crystal	system	functional	remark	result
bis(trimethylsilyl)amine adsorbed on the bare (111) surface of Al	molecularly adsorbed at 0.91 per nm²	r²SCAN+rVV10	some Bader basins are ill defined	net Bader charge on the adsorbate -0.09 e
Co(CO)<sub>4</sub> on the Co/Si-terminated (100) surface of CoSi at an initial I coverage of 4.3 atoms nm⁻²	A = 1.17 nm²	rev-vdW-DF2	it may split as it lands	net Bader charge on the adsorbate -0.45 e; work function change on adsorption 0.17 eV; highest harmonic wavenumber of the adsorbate 2022 cm-1
Al(CH<sub>3</sub>)<sub>3</sub> adsorbed on an Al<sub>3</sub>Sc(111) surface terminated by aluminum and scandium and already carrying 3.0 cyclopentadienyl ligands per square nanometer	A = 2.03 nm²	rev-vdW-DF2	the surface itself rearranges; may include a further rebuilding of the surface	net Bader charge on the adsorbate -0.01 e; work function change on adsorption 0.23 eV; highest harmonic wavenumber of the adsorbate 3002 cm-1
SiH<sub>2</sub>Cl<sub>2</sub> adsorbed on the hydroxylated (1-102) surface of α-Al<sub>2</sub>O<sub>3</sub> carrying 4.1 terminal and 4.1 bridging OH per nm²	molecularly adsorbed at 0.82 per nm²	r²SCAN+rVV10	at best metastable, as a reacted form is lower in r2SCAN+rVV10	net Bader charge on the adsorbate -0.01 e; vacuum level shift on adsorption 0.28 eV
OH adsorbed on hydroxylated MgO(111), with 13.1 bridging OH per nm²	coverage 1.09 per nm², intact	r²SCAN+rVV10	the gap nearly closes, so it's sensitive to the cell and method	net Bader charge on the adsorbate -0.57 e; vacuum level shift on adsorption 1.34 eV; magnitude of the adsorbate's Hirshfeld spin moment 0.31 μB
CH<sub>2</sub> on the methylcyclopentadienyl-modified Ir(111) slab (initial MeCp surface density 1.9 per nm²)	A = 1.61 nm²	rev-vdW-DF2	an adsorbed state may be short-lived	net Bader charge on the adsorbate -0.27 e; work function change on adsorption -0.07 eV; highest harmonic wavenumber of the adsorbate 2951 cm-1
CH<sub>3</sub>* on PF<sub>3</sub>-precovered Ni-terminated δ-Ni<sub>2</sub>Si(100) (cell axes ordered b < a < c, 2.9 PF<sub>3</sub> per nm²)	A = 1.05 nm²	rev-vdW-DF2	-	net Bader charge on the adsorbate -0.54 e; work function change on adsorption -0.14 eV; highest harmonic wavenumber of the adsorbate 3033 cm-1
HCN on the Al-terminated CuAl<sub>2</sub>(001) slab (θ phase, initial N adatom density 8.2 per nm²)	A = 1.46 nm²	rev-vdW-DF2	the surface itself rearranges; the layer rearranges into a higher form than its reference, and a lower one may exist; the layer has a lower arrangement that the search missed; the search may have missed a lower arrangement of the layer; may include a further rebuilding of the surface	net Bader charge on the adsorbate -1.82 e; work function change on adsorption -0.17 eV; highest harmonic wavenumber of the adsorbate 2848 cm-1